DFT results

Q: What does PET-OMAD-S (machine-learned potential) give for α-Mg2V2O7 (P21/c, #14) (uniaxial [010] strain of -3%)?
A: The softest optical mode frequency at q = 0 (negative if unstable) is 107.1 cm^-1.

Q: What does HSE give for a two-dimensional crystal of SnSeTe (in-plane εxx = εyy = +1%)?
A: The calculated Eg (direct) is 0.924 eV.

Q: What does GAM give for CsOsBr6 (R-3m, #166) (1 GPa)?
A: The total magnetic moment per atom is 0.38 μ_B/atom.

Q: What does LDA give for Ti4TaCrC4 (P3m1, #156)?
A: The total magnetic moment per atom is 0.00 μ_B/atom.

Q: What does r²SCAN give for ZrNb2Mn (P4/mmm) (+3% uniaxial strain along [110])?
A: The length of lattice vector a is 3.101 angstrom, the lattice parameter c is 7.247 angstrom, the crystal density is 7.922 g cm⁻³, the mean NN distance is 2.708 angstrom, the shortest Nb–neighbor distance in the first coordination shell is 2.603 angstrom and the maximum first-shell Nb–neighbour separation r_max is 3.101 angstrom.

Task: estimate the r²SCAN result for RuAlCo (Pmm2, #25) (remark: not the ground state).
Answer: density of electronic states g(E) within roughly 0.2 eV on either side of the Fermi level 0.500 states/eV per atom, near-EF spin polarization -11.48 % and largest atomic spin magnetic moment 1.484 Bohr magnetons

Q: What does vdW-DF2 give for Ti10PdPt (C2/m, #12)?
A: The formation energy from the elements is -0.26 eV atom⁻¹.

Task: estimate the rev-vdW-DF2 result for NaCaTlGe (F-43m, #216).
Answer: formation energy from the elements -0.31 eV atom⁻¹

Task: estimate the r²SCAN result for Mn6GaGe (P4/mmm, #123) (-1% biaxial strain parallel to (100)).
Answer: mean atomic volume 13.2 Å³/atom

Q: What does MACE-MPA-0 (machine-learned potential) give for Pb3MgSe4 (I4/mmm, #139)?
A: The formation energy from the elements is -0.68 eV atom⁻¹.

Q: What does HSEsol give for Sr5BiPO2 (Cm, #8) (at the lattice parameters of Ba5BiPO2)?
A: The calculated Eg (direct) is 1.282 eV and the median ħω of optical transitions is 3.450 eV.

Q: What does GGA-PBEsol give for K3Tl2Br5 (I4/mmm, #139)?
A: The directional harmonic mean hole mass ⟨1/mh*⟩⁻¹ is 0.514 m₀.

Q: What does r²SCAN give for Mg2Hg3Te5 (I-4m2)?
A: The formation energy from the elements is -0.53 eV atom⁻¹.

Q: What does r²SCAN give for PdAuAg2Si6 (P2, #3)?
A: The mean atomic volume is 16.9 Å³/atom.

Task: estimate the GGA-PBEsol result for ordered Ge0.5Si0.5O2 (Fdd2, #43) (uniaxial [001] strain of +1.5%).
Answer: electron band mass 0.50 m₀

Q: What does r²SCAN-L give for HfVMo2N4 (P3m1, #156) (remark: doubtful: the average over energy may be far from the value at the Fermi level itself, and can even change the other way)?
A: The density of electronic states g(E) within roughly 0.2 eV on either side of the Fermi level is 0.464 states/eV per atom.

Task: estimate the PBEsol0 result for HfSn2Se3S3 (R3, #146).
Answer: calculated Eg (direct) 2.193 eV

Task: estimate the r²SCAN result for PtGeS (Pca21, #29).
Answer: directional harmonic mean hole mass ⟨1/mh*⟩⁻¹ 0.385 m₀, modulus of rigidity (Hill average) 86.47 GPa, Young's modulus (Voigt–Reuss–Hill average) 217.1 GPa, Poisson's ratio (Hill) 0.256 and longitudinal acoustic velocity (polycrystalline average) 5.211 km/s

Q: What does r²SCAN give for BaSn5 (P6/mmm, #191)?
A: The softest optical mode frequency at q = 0 (negative if unstable) is 33.47 cm^-1.

Q: What does r²SCAN give for Fe2NiAl3 (P4/mmm, #123)?
A: The density of electronic states g(E) within roughly 0.2 eV on either side of the Fermi level is 0.716 states/eV per atom, the near-EF spin polarization is -65.48 % and the largest atomic spin magnetic moment is 0.584 Bohr magnetons.

Task: estimate the GGA-PBEsol result for TaPtGe (P21/m, #11).
Answer: mean atomic volume 15.9 Å³/atom

Q: What does BEEF-vdW give for Mn2FeCoO4 (I-4, #82) (remark: not the ground state)?
A: The density of electronic states g(E) within roughly 0.2 eV on either side of the Fermi level is 0.805 states/eV per atom, the near-EF spin polarization is -9.23 % and the largest atomic spin magnetic moment is 4.071 Bohr magnetons.

Q: What does r²SCAN+D3(BJ) give for Sc2SSe2 (R3m)?
A: The electron band mass is 0.71 m₀.

Task: estimate the HSE result for V7Ir (Im-3m).
Answer: density of electronic states g(E) within roughly 0.2 eV on either side of the Fermi level 0.948 states/eV per atom